First-principles data

We ran ωB97M-V with measured sublimation enthalpies on the reaction MoCp(CO)2(NO)(g) + 3/2 HCHO(g) → Mo(s) + 3/2 C2H2(g) + HCN(g) + 9/2 CO(g) + 2 H2(g) (remark: this method missed its lab check) and found that its enthalpy change of the reaction at 298 K is 3.21 eV. We ran CCSD(T) with measured sublimation enthalpies on the reaction Pt(CH3)2(CO)2(g) + 5/3 O3(g) → Pt(s) + 2/3 CO2(g) + 2 CO(g) + 5/3 O2(g) + 4/3 CH4(g) + 1/3 H2O(g) and found that its enthalpy change of the reaction at 298 K is -7.05 eV. When the reaction WOCl4(g) + 1/2 (CH3)2NNH2(g) → W(s) + CO(g) + 1/2 N2(g) + 4 HCl(g) is calculated with ωB97M(2) with measured sublimation enthalpies (remark: the same calculation in ωB97M-V missed its lab check), the enthalpy change of the reaction at 298 K is 1.98 eV. We ran ωB97M-V with measured sublimation enthalpies on the reaction 1/3 [CuCl]3(g) + 1/4 (CH3)2NNH2(g) → Cu(s) + 1/4 CH2NH(g) + 1/4 HCN(g) + HCl(g) (remark: this method missed its lab check) and found that its enthalpy change of the reaction at 298 K is 0.36 eV.